## manganese titanium oxide (MnTi3O8) [P2, no. 3]
r²SCAN+U results
largest atom-resolved magnetic moment: 2.59 Bohr magnetons
magnetisation μ0M: 0.00 T
energy gain of the FM state over the most stable alternative spin configuration: -5 meV per magnetic atom

## lutetium aluminum carbide (Lu4Al2C5) [P-1, no. 2], helium in an interstitial position (He_i)
r²SCAN results
remark: in a cell of 44 atoms
interstitial helium binding energy: -1.04 eV
relaxation volume of one He interstitial: 2.6 Å3

## Ba4La2Cu4Ta2O17 [P4/mmm, no. 123], (112)-oriented surface
r²SCAN results
surface energy: 1.05 J/m²

## Li2Ca2ZnGeAs4 [C2/m, no. 12], (111)-oriented surface
r²SCAN results
surface energy: 0.62 J/m²

## K8Sr8Sn8HCl38F [P1, no. 1], neutral tin monovacancy (V_Sn)
r²SCAN+rVV10 results
ΔM_tot per vacancy: 0.00 Bohr magnetons

## ZnIn2SnN4 [I-42m]
HSE06 results
calculated band-gap energy: 0.83 eV

## lanthanum neodymium oxide (La5Nd3O12) [I2_12_12_1, no. 24], (001)-oriented surface
r²SCAN results
surface energy: 1.57 J/m²

## titanium manganese antimonide (TiMnSb) [Pnma, no. 62]
r²SCAN results
magnetization M: 0.67 μ_B/atom